First-principles data

PbO (space group P4/nmm) was studied in derived from r2SCAN and from AFQMC on cohesion (with the RPA's size correction), where its volume-normalised AFQMC cohesive energy equals 0.2024 eV/Å³. rhombohedral Al₄C₃ was studied in derived from r2SCAN and from AFQMC on cohesion (with the RPA's size correction), where its volume-normalised AFQMC cohesive energy equals 0.4806 eV/Å³.